{"compound": "BaSiN2", "space_group": "I-42d, No. 122", "method": "PBEsol+U", "remark": "without LO-TO splitting", "highest Γ-point phonon frequency [cm⁻¹]": 967}
{"compound": "RuLaNaH6", "space_group": "F-43m, No. 216", "method": "DFT-HSE06", "computed min. direct gap [eV]": 3.850, "hole conductivity effective mass (directional harmonic mean) [m0]": 2.982}
{"compound": "NiIr5", "space_group": "P4/mmm, No. 123", "system": "-2% biaxial strain in the (110) plane", "method": "HSE12", "N(E) within ~0.2 eV of EF [states/eV per atom]": 0.573, "energy relative to the unstrained structure [meV/atom]": 24.09, "average in-plane normal stress (+ tensile, − compressive) [GPa]": -14.99}
{"compound": "AlTi2HfB", "space_group": "P4/mmm, No. 123", "method": "MS-B86bl", "E_f [eV per atom]": -0.37}
{"compound": "In2Ba3O5Se", "space_group": "P4/mmm, No. 123", "method": "HSE12s", "computed min. direct gap [eV]": 1.625, "hole conductivity effective mass (directional harmonic mean) [m0]": 0.919, "Hill shear modulus [GPa]": 38.86, "Young's modulus (Voigt–Reuss–Hill average) [GPa]": 101.0, "elastic stiffness coefficient c11 [GPa]": 160.8, "elastic stiffness coefficient c12 [GPa]": 99.16}
{"compound": "InAuHf", "space_group": "F-43m, No. 216", "method": "PET-OMAD-S (machine-learned potential)", "bulk modulus [GPa]": 125}
{"compound": "Sn3GeS2Se6", "space_group": "P3m1, No. 156", "method": "rVV10", "minimum optical phonon frequency ω_min at the Γ point (imaginary modes negative) [cm⁻¹]": 15.90}
{"compound": "ZnCd3SeTe3", "space_group": "Pmm2, No. 25", "method": "DFT-PBEsol", "remark": "doubtful", "average high-frequency dielectric constant": 8.927, "direction-averaged lattice contribution to the thermal conductivity at 300 K [W/(m·K)]": 4.770, "orientation-averaged phonon thermal conductivity at 300 K for isotopically pure material [W/(m·K)]": 4.836, "mean long-wavelength refractive index": 2.988}
{"compound": "TiLuSbO6", "space_group": "P312, No. 149", "method": "DFT-r2SCAN", "remark": "without LO-TO splitting", "highest Γ-point phonon frequency [cm⁻¹]": 692}
{"compound": "Mn", "space_group": "R-3m, No. 166", "system": "-1% biaxial strain in the (0001) plane", "method": "DFT-HSE06", "N(E) within ~0.2 eV of EF [states/eV per atom]": 0.832, "mean carrier speed at the Fermi energy [10⁵ m/s]": 3.678, "energy relative to the unstrained structure [meV/atom]": 4.838, "average in-plane normal stress (+ tensile, − compressive) [GPa]": -7.618}
{"compound": "GaZn2Sr", "space_group": "R-3m, No. 166", "method": "PET-OMAD-S (machine-learned potential)", "E_f [eV per atom]": -0.24}
{"compound": "Sn2InPdBa", "space_group": "I4mm, No. 107", "method": "rev-vdW-DF2", "N(E) within ~0.2 eV of EF [states/eV per atom]": 0.384}
{"compound": "Ti5Zn", "space_group": "P4/mmm", "method": "DFT-PBEsol", "N(E) within ~0.2 eV of EF [states/eV per atom]": 1.377, "Hill shear modulus [GPa]": 40.03, "Young's modulus (Voigt–Reuss–Hill average) [GPa]": 107.6, "elastic stiffness coefficient c11 [GPa]": 168.0, "elastic stiffness coefficient c12 [GPa]": 63.86, "elastic stiffness coefficient c13 [GPa]": 107.3}
{"compound": "Mn2Sn2S3Te", "space_group": "Pm, No. 6", "method": "DFT-r2SCAN", "volume per atom [Å³ per atom]": 26.6}
{"compound": "LaSCl", "space_group": "Pnma, No. 62", "method": "evGW0@PBEsol", "computed electronic band gap [eV]": 3.46}
{"compound": "AlIn2Ir3", "space_group": "P4/mmm, No. 123", "method": "DFT-PBEsol", "volume per atom [Å³ per atom]": 15.5}